First-principles data

Y5Ti3N8 [R-3m] (+1.6% uniaxial strain along [1-100]) was studied in AM05, where its DOS within ~0.4 eV of EF equals 0.288 states/eV per atom.

Sr4PBiS [I4mm, no. 107] was studied in MACE-MPA-0+D3(BJ) (machine-learned potential), where its formation energy equals -1.17 eV atom⁻¹.

ordered BeCdSe1.5Te0.5 [C2, no. 5] was studied in HSEsol, where its theoretical band gap equals 2.32 eV.

Co5CuTi6 [Cmmm] (+2% biaxial strain in the (100) plane) was studied in MACE-MPA-0 (machine-learned potential), where its average volume per atom equals 13.6 Å^3/atom.

Sr2HfIrO6 [C2/m, no. 12] (10 GPa) was studied in DFT-PBEsol, where its DOS within ~0.2 eV of EF equals 0.497 states/eV per atom, its spin polarization P close to the Fermi level equals -21.44 % and its maximum site-projected spin moment equals 0.362 μ_B.

RbLiMoO4 [P63, no. 173] was studied in DFT-PBEsol, where its average volume per atom equals 17.9 Å^3/atom.

Ti2Pt2InSb [I-42d, no. 122] (+1.2% (001) biaxial strain) was studied in DFT-r2SCAN (remark: doubtful), where its electron effective mass m* equals 0.77 m_0.

Within CHGNet 0.3.0 (machine-learned potential), Zr2WTi2C5 [R-3m, no. 166] (16 GPa) is found to have an average volume per atom of 10.7 Å^3/atom.